First-principles data

The band of the antisymmetric C-H stretch of CH3 bonded to C (4 modes per cell) at the reacting site after the step O-HfCl3* + iPrOH → O-HfCl2(OiPr)* + HCl (earlier: HfCl4 binds at O-H and loses Cl as HCl) on hydroxylated (101) face of α-cristobalite SiO2 with 4.9 OH nm⁻² present as single silanols (1.6 nm² supercell) was studied in r²SCAN+rVV10 (remark: the product may have lower forms), where its average interatomic distance in the bonds that stretch equals 1.093 Å and its bond-parallel Cartesian force constant k∥ between the two bonded atoms equals 30.0 eV/Å².
The band of the Si-O stretch of O bonded to Ga and Si (mixed with the Ga-O stretch of O bonded to Ga and Si; one mode per cell) at the reacting site before the step O-SiH2(NHtBu)* + H2O → O-SiH2(OH)* + tBuNH2 (earlier: SiH2(NHtBu)2 binds at O-H and loses NHtBu as tBuNH2) on amorphous InGaZnO4 with 6.9 OH per nm² (1.2 nm² cell) was studied in DFT (PBEsol) (remark: one small patch, and a learned potential made the glass), where its average interatomic distance in the bonds that stretch equals 1.632 Å.
The band of the antisymmetric N-H stretch of NH2 bonded to Si (one mode per cell) at the reacting site after the step N-H* + HfBr4 → N-HfBr3* + HBr on β-Si3N4(0001) surface terminated with 6.0 NH2 and 6.0 NH per nm² (1.5 nm² supercell) was studied in rev-vdW-DF2 (remark: the product may have lower forms), where its average interatomic distance in the bonds that stretch equals 1.021 Å.
The band of the Si-Cl stretch of Cl bonded to Si (one mode per cell) at the reacting site after the step SiMe3Cl → SiMe3* + Cl* on pristine Si(100) in the p(2×2) asymmetric-dimer structure (1.2 nm² supercell) was studied in r²SCAN+rVV10 (remark: the product may have lower forms), where its average interatomic distance in the bonds that stretch equals 2.089 Å and its bond-parallel Cartesian force constant k∥ between the two bonded atoms equals 12.7 eV/Å².
Within rev-vdW-DF2, the band of the antisymmetric Mo-N stretch of NH2 bonded to two Mo (2 modes per cell) at the reacting site after the step N2H4 → NH2* + NH2* (N2H4 dissociates at its N-N bond) on Mo(110) (clean) (1.1 nm² supercell) (remark: the product may have lower forms) is found to have an average interatomic distance in the bonds that stretch of 2.179 Å.
Within DFT (PBEsol), the band of the symmetric C-H stretch of CH3 bonded to C (one mode per cell) at the reacting site after the step ZnEt2 → ZnEt* + Et* on (2×2)-O/Ru(0001), 0.25 ML in hcp hollow sites (1.0 nm² supercell) (remark: the product may have lower forms) is found to have an average interatomic distance in the bonds that stretch of 1.105 Å.
Within rev-vdW-DF2, the band of the Hf-O stretch of O bonded to Hf and Mo (mixed with the Mo-Cl stretch of Cl bonded to Mo; one mode per cell) at the reacting site after the step MoCl5 → MoCl4* + Cl* on bare monoclinic HfO2(-111) (1.3 nm² cell) (remark: the product may have lower forms) is found to have an average interatomic distance in the bonds that stretch of 2.221 Å.
Within rev-vdW-DF2, the band of the Al-C stretch of C bonded to Al and O (one mode per cell) at the reacting site after the step Ru(dmbd)(CO)3 → Ru(dmbd)(CO)2* + CO* (dmbd = 2,3-dimethylbutadiene) on Al(111) (clean) (1.1 nm² supercell) (remark: the product may have lower forms) is found to have an average interatomic distance in the bonds that stretch of 2.011 Å.